Computed values

| compound | symmetry | system | functional | remark | result |
|---|---|---|---|---|---|
| ZrHfO₄ | Pc | defect pair of Sc incorporated on the Hf sublattice and Ta incorporated on the Hf sublattice, an ordered alloy, in its lowest form at each charge | DFT (r2SCAN) | the supercell may bias an open shell's anisotropy; not checked against measurements | minimum principal component of the elastic dipole tensor, charge state +1, Fermi level at the valence band maximum (positive for expansion) -4.9 eV; P2 (principal elastic dipole components ordered P1 ≤ P2 ≤ P3, positive = expansive), q = +1, EF = E_VBM -4.3 eV; largest principal elastic dipole component, q = +1, Fermi level referenced to and set at the VBM (positive sign for lattice dilation) -2.2 eV |
| MgO | Fm3̄m | defect pair of Ga incorporated on the Mg sublattice and Sc incorporated on the Mg sublattice, in its lowest form at each charge | DD-r²SCAN | the pair may not be bound; not checked against measurements | minimum principal component of the elastic dipole tensor, charge state +2, Fermi level at the valence band maximum (positive for expansion) 5.8 eV; P2 (principal elastic dipole components ordered P1 ≤ P2 ≤ P3, positive = expansive), q = +2, EF = E_VBM 6.1 eV; largest principal elastic dipole component, q = +2, Fermi level referenced to and set at the VBM (positive sign for lattice dilation) 6.3 eV |
| zircon-type HfSiO₄ | - | defect pair of Y incorporated on the Hf sublattice and an interstitial H atom, in its lowest form at each charge | hybrid DFT (HSE06) | the supercell may bias an open shell's anisotropy; not checked against measurements | minimum principal component of the elastic dipole tensor, charge state +1, Fermi level at the valence band maximum (positive for expansion) 12.0 eV; P2 (principal elastic dipole components ordered P1 ≤ P2 ≤ P3, positive = expansive), q = +1, EF = E_VBM 16.7 eV; largest principal elastic dipole component, q = +1, Fermi level referenced to and set at the VBM (positive sign for lattice dilation) 17.6 eV |
| rock salt TiN | Fm3̄m | defect pair of vanadium incorporated on the Ti sublattice and a Ti monovacancy, in the lowest form on its migration path | RPBE | a rival form or path lies close; not checked against measurements | lowest eigenvalue of the elastic dipole tensor (positive for lattice expansion) -7.9 eV; intermediate principal elastic dipole component (sign convention: positive = expansive) -7.4 eV; highest principal component of the elastic dipole tensor, P_max (positive for expansion of the host) -7.4 eV |